When Ti3SIBr6 (P3m1) is calculated with r2SCAN+U+rVV10 shifted to the HSE06 gap, the refractive index at 589 nm (across c) is 2.56 and the refractive index at 589 nm (along c) is 2.23.
We ran r2SCAN shifted to the HSE06 gap on LaRhSbO6 (P312) and found that its refractive index at 589 nm (across c) is 2.75 and its refractive index at 589 nm (along c) is 2.35.
When Cs2KSn2Br7 (I4/mmm) is calculated with r2SCAN+rVV10 shifted to the HSE06 gap, the refractive index at 589 nm (across c) is 2.57 and the refractive index at 589 nm (along c) is 2.30.
We ran r2SCAN+rVV10 shifted to the HSE06 gap on C16H18N2 (P-1) and found that its refractive index at 589 nm (at 36° from c) is 1.58, its refractive index at 589 nm (at 31° from b) is 1.91 and its refractive index at 589 nm (at 33° from a) is 2.79.